Within r2SCAN+rVV10, Ir substituting for Rh in Mn3Rh2Se8 (C2/m) (1 in 4) (remark: not the ground state) is found to have a density of states N(E) averaged over approximately EF ± 0.4 eV of 0.274 states/eV per atom, a spin polarization P close to the Fermi level of 51.36 %, a total spin moment per cell of 22 μB and a max. atomic spin moment ms of 4.471 μB.
Substitutional Sb on the Sn site in CoSn2 (cobalt distannide) (No. 140) (with 25% antimony) was studied in DFT (LDA), where its density of states N(E) averaged over approximately EF ± 0.4 eV equals 0.522 states/eV per atom.
Within hybrid DFT (HSE06), a neutral vacant Cu site (site 3 of 3) in MgCu9Sn2 (No. 12) (supercell of 36 atoms) is found to have a density of states N(E) averaged over approximately EF ± 0.4 eV of 0.277 states/eV per atom.
Ta3W4Mo2 (P-3m1) was studied in HISS, where its density of states N(E) averaged over approximately EF ± 0.4 eV equals 0.427 states/eV per atom.
Cr substituting for Fe (next to 4 Co, 4 Fe, 2 Ni and 2 Pt) in Fe4CoPtNi2 (Pmm2) (1 in 16) was studied in DFT-PBEsol (remark: doubtful), where its density of states N(E) averaged over approximately EF ± 0.4 eV equals 0.980 states/eV per atom, its spin polarization P close to the Fermi level equals -22.39 %, its total spin moment per cell equals 47.19 μB and its max. atomic spin moment ms equals 2.664 μB.
Substitutional Ga on the Cu site (site 3 of 3) in AgCu3Zn4 (No. 123) (substitution level 1/12) was studied in r2SCAN+D3(BJ)-ATM, where its density of states N(E) averaged over approximately EF ± 0.4 eV equals 0.244 states/eV per atom.
A neutral vacant Te site (site 1 of 3) in TaW3S5Te3 (No. 6) (supercell of 24 atoms) was studied in hybrid DFT (HSE06), where its density of states N(E) averaged over approximately EF ± 0.4 eV equals 0.299 states/eV per atom.
Within DFT (r2SCAN), substitutional Te on the S site in Sc4PSe2S (No. 10) (substitution level 1/4) is found to have a density of states N(E) averaged over approximately EF ± 0.4 eV of 0.467 states/eV per atom.
Nb6IrSn (No. 200) was studied in DFT-PBEsol, where its density of states N(E) averaged over approximately EF ± 0.4 eV equals 1.039 states/eV per atom.
Within hybrid DFT (HSE06), a neutral vacant Ga site in Ba3AuGa (No. 69) (supercell of 30 atoms) is found to have a density of states N(E) averaged over approximately EF ± 0.4 eV of 0.725 states/eV per atom.
A neutral In vacancy in TiCu9In2 (C2/m) (36-atom cell) was studied in hybrid DFT (HSE06), where its density of states N(E) averaged over approximately EF ± 0.4 eV equals 0.379 states/eV per atom.
Within HSEsol, neutral Sc on the Ga site in Sc2CoGa (No. 225) (supercell of 32 atoms) (remark: not the ground state) is found to have a density of states N(E) averaged over approximately EF ± 0.4 eV of 0.410 states/eV per atom, a spin polarization P close to the Fermi level of 2.32 %, a total spin moment per cell of 7.53 μB and a max. atomic spin moment ms of 1.854 μB.